First-principles data

DFT-PBEsol gives a Cu substitutional on Ti in K2NiF4-type Sr2TiO4 (substituted fraction x = 1/5) a substitution energy of 9.5 eV.
r2SCAN+rVV10 gives a Co substitutional on Fe in Fe4Pd5 (I4/mmm, #139) (substituted fraction x = 1/12) (remark: doubtful: it includes the strain energy of another functional's geometry) a substitution energy of -0.2 eV.
r2SCAN+rVV10 predicts that Pb substituting for Ga in Mo3GaSe3 (P63/m) (1 in 4) (remark: doubtful) has a substitution energy of -0.1 eV.
MACE-MPA-0 (machine-learned potential) gives a Ni substitutional on Co in Heusler MnCo2Sn (substituted fraction x = 1/16) a substitution energy of -0.1 eV.
DFT-PBEsol predicts that a Si substitutional on Sb (site 2 of 3) in La2Pd3AuSb4 (C222, #21) (substituted fraction x = 1/12) has a substitution energy of -0.2 eV.
PET-OMat-S (machine-learned potential) gives an In substitutional on Pb (site 2 of 2) in LiTlPb2O6 (R3, #146) (substituted fraction x = 1/8) a substitution energy of -0.5 eV.
r2SCAN+SOC gives Ag substituting for Ru (next to 8 Al, 2 Co, 1 Ni and 3 Ru) in Ru3CoNi2Al6 (Amm2) (1 in 6) a substitution energy of 1.6 eV.
DFT-r2SCAN predicts that a Cu substitutional on Zn in ZrCuSiAs-type LaZnAsO (substituted fraction x = 1/8) has a substitution energy of 0.6 eV.
DFT-PBEsol gives a Cd substitutional on Al in MgLaPt4Al2 (R-3m, #166) (substituted fraction x = 1/8) a substitution energy of 1.6 eV.
SevenNet-0 (machine-learned potential) predicts that Si substituting for Sb in IrSbTe (P213) (1 in 8) has a substitution energy of 0.1 eV.
DFT-r2SCAN predicts that a Se substitutional on P in CdGeP2 chalcopyrite (substituted fraction x = 1/16) has a substitution energy of 0.4 eV.
GAM predicts that a Zr substitutional on Hf in HfTi5N5 (C2/m, #12) (substituted fraction x = 1/4) (remark: doubtful: it includes the strain energy of another functional's geometry) has a substitution energy of 0.2 eV.
PET-MAD-S 1.6 (machine-learned potential) predicts that Pt substituting for Pd in Y3IrPd2Al3 (P31m) (1 in 6) has a substitution energy of -1.0 eV.
DFT-r2SCAN predicts that a La substitutional on Ba in Ba2NbIrO6 (Fm-3m, #225) (substituted fraction x = 1/6) has a substitution energy of 0.3 eV.
DFT-HSE06 predicts that Hf substituting for Ba in tetragonal BaO2 (I4/mmm) (1 in 16) (remark: doubtful: the cells may differ in a second way, such as a distortion that only some of them made, so their differences needn't come from the stated change) has a substitution energy of -1.2 eV.
MACE-MPA-0 (machine-learned potential) predicts that a Cu substitutional on Ag in Ba4Rh2Ag (I-42d, #122) (substituted fraction x = 1/4) has a substitution energy of 0.6 eV.
DFT-PBEsol gives a Nb substitutional on W in CaWO4 (C2/c, #15) (substituted fraction x = 1/4) a substitution energy of 0.8 eV.
OFR2 gives a Te substitutional on Co in PtCoO2 (R-3m, #166) (substituted fraction x = 1/7) (remark: doubtful: it includes the strain energy of another functional's geometry) a substitution energy of 5.3 eV.
DFT-HSE06 gives a Sn substitutional on In in Pt3In (C2/m, #12) (substituted fraction x = 1/8) a substitution energy of 0.1 eV.
SCAN+rVV10 predicts that a Si substitutional on As in In2Ga4As3Sb3 (P31m, #157) (substituted fraction x = 1/9) (remark: doubtful: it includes the strain energy of another functional's geometry) has a substitution energy of 1.2 eV.
r2SCAN+D3(BJ)-ATM gives a Se substitutional on O (site 3 of 4) in Ti6O7 (C2/m, #12) (substituted fraction x = 1/14) a substitution energy of 5.1 eV.
revTPSS gives an In substitutional on Hg in HgSbTeI (Cm, #8) (substituted fraction x = 1/6) (remark: doubtful: it includes the strain energy of another functional's geometry) a substitution energy of 0.5 eV.
DFT-HSE06 gives a Br substitutional on S (site 2 of 4) in Y5S7 (C2/m, #12) (substituted fraction x = 1/21) a substitution energy of 1.2 eV.
DFT-HSE06 predicts that a Zn substitutional on Ir in D019 WIr3 (substituted fraction x = 1/18) has a substitution energy of 1.0 eV.
optB88-vdW gives a Ca substitutional on Y in Mg4LaY (F-43m, #216) (substituted fraction x = 1/8) (remark: doubtful: it includes the strain energy of another functional's geometry) a substitution energy of -0.3 eV.
DFT-r2SCAN predicts that a C substitutional on B (site 1 of 3) in NbVMo2B4 (Amm2, #38) (substituted fraction x = 1/12) has a substitution energy of 2.0 eV.
DFT-HSE06 gives a Pt substitutional on Li (site 3 of 3) in Li3TaO4 (P2/c, #13) (substituted fraction x = 1/12) (remark: doubtful: it includes the strain energy of another functional's geometry) a substitution energy of 6.4 eV.
DFT-PBEsol predicts that an Ag substitutional on Mg in wurtzite-stannite MgCu2SiS4 (substituted fraction x = 1/4) has a substitution energy of 2.7 eV.
DFT-PBEsol predicts that a Bi substitutional on Zr in ZrPdSi (Pnma, #62) (substituted fraction x = 1/8) has a substitution energy of 3.9 eV.
DFT-HSE06 predicts that a Ni substitutional on vanadium in zircon LuVO4 (substituted fraction x = 1/6) (remark: doubtful: it includes the strain energy of another functional's geometry) has a substitution energy of 10.6 eV.
DFT-r2SCAN predicts that a Ta substitutional on Nb in NbRu2Pt (P4/mmm, #123) (substituted fraction x = 1/8) has a substitution energy of -0.2 eV.
TPSS gives an As substitutional on Ge (site 1 of 2) in SrGe2 (R-3m, #166) (substituted fraction x = 1/16) (remark: doubtful: it includes the strain energy of another functional's geometry) a substitution energy of -0.2 eV.